Calculated properties

- KRb₂Ag₃O₆ (No. 12), C2/m chemical order, 33% hetero-pairs: DFT-PBEsol relative energy vs. P2/m ordering 0.462 meV/atom
- Cr2TaNbC4 (Imma), Imma order with 46% unlike pairs: HISS (remark: doubtful: it includes the strain energy of another functional's geometry) relative energy vs. P2/m ordering 20.84 meV/atom